PtNi4 in R-3m, -2% biaxial strain in the (0001) plane by EAM (force field) → energy relative to the unstrained structure 10.79 meV/atom, half-trace of the in-plane stress tensor (compression negative) -7.804 GPa
KCoO2 in Cmme, biaxially strained by +1% in the (001) plane by DFT (LDA) → largest local spin magnetic moment μ_spin 2.211 μB, energy relative to the unstrained structure 1.767 meV/atom, half-trace of the in-plane stress tensor (compression negative) 2.124 GPa
BaCaW2S6 in P4/mmm by SevenNet-l3i5 (machine-learned potential) → ΔEf -0.81 eV/atom
Pt2Mo-type MoNi2 in Immm, -1% biaxial strain in the (001) plane by DFT (PBEsol) → near-Fermi-level density of states (DOS, window half-width ≈ 0.2 eV) 0.694 states/eV per atom, average electron speed at the Fermi level 3.867 10⁵ m/s, energy relative to the unstrained structure 3.691 meV/atom, half-trace of the in-plane stress tensor (compression negative) -4.815 GPa
InGaPSb in Pmm2, biaxially strained by -2.4% in the (100) plane by vdW-DF-cx → energy relative to the unstrained structure 11.49 meV/atom, half-trace of the in-plane stress tensor (compression negative) -2.779 GPa
Ag3Cu2NiSn2 in Pmm2 by DFT (LDA) (remark: doubtful: it includes the strain energy of another functional's geometry) → ΔEf 0.04 eV/atom
WMo in Cmmm, +1.5% uniaxial deformation along [001], cell otherwise fixed by EAM (force field) → energy relative to the unstrained structure 5.296 meV/atom, longitudinal stress in uniaxial tension (+) or compression (−) 7.035 GPa
Pb3Si4C3Ge4 in R3m by DFT (LDA) (remark: doubtful: it includes the strain energy of another functional's geometry) → ΔEf 0.51 eV/atom